Calculated properties

Compound & Space group & Case & Method & Remark & Highest Γ-point phonon frequency [cm-1] \\
\hline
CuAg2C3N3S3 & Cm & +1.2% biaxial strain in the (001) plane & DFT (r2SCAN) & without LO-TO splitting & 2203 \\
LiBiCl$_6$ & P312 & - & HISS+SOC & without LO-TO splitting & 304 \\